DFT results

Crystal	Space group	Theory	Remark	Formation enthalpy [eV per atom]	experiment
KI	Pm-3m, #221	PBE+SOC	doubtful: it includes the strain energy of another functional's geometry	-1.70	KI (NaCl type, Fm-3m): formation enthalpy -78.3 kcal/mol (298 K)
B2 CoFe	Pm-3m, #221	DFT (LDA)	doubtful: it includes the strain energy of another functional's geometry	0.09	-